Calculations on Al₆Re [Cmcm, No. 63] (0.2 at.% excess Al) with r2SCAN + transition-state theory with r2SCAN vibrations (remark: this method missed its lab check on diffusion in compounds; a lower path may exist; may not be converged with the cell's size) yield an activation energy for net-transport (not tracer) diffusion of Re along the a axis at 300 °C of 4.24 eV, a log10 of the mass-transport (non-tracer) diffusion coefficient of Re along the a axis in cm²/s at 100 °C of -59.5, a log10 of the mass-transport (non-tracer) diffusion coefficient of Re along the a axis in cm²/s at 300 °C of -39.5, a log10 of the mass-transport (non-tracer) diffusion coefficient of Re along the a axis in cm²/s at 400 °C of -34.0, an a-axis diffusion prefactor D_0 for net transport of rhenium, not tracer of 0.006 cm²/s and an activation volume of the non-tracer, net-transport diffusivity of Re in the [100] direction of 0.46 atomic volumes.